First-principles data

formula, system, method, shortest adsorbate–surface Zr–Ni distance [angstrom]
Zr(NMe2)4 adsorbed on bare NiAl(110), "coverage 1.08 per nm², intact", rev-vdW-DF2, 2.70